First-principles data

Crystal, Case, Method, Remark, "Segregation energy relative to the film midplane, with E_seg < 0 meaning segregation is favourable [eV per Sm]"
a free-standing (101) film of 6 cation layers cut from tetragonal (P42/nmc) ZrO2, "indexed on a 3.6 × 3.6 × 5.2 Å cell, bare, doped with 2 Sm for Zr and 1 O vacancy per 45 Å² cell, dopants in the second cation layer", one-shot HSE06 on r2SCAN+rVV10 orbitals and geometries, the same calculation in r2SCAN+rVV10 missed its lab check; the doped film is only metastable with the dopants in the middle, -0.416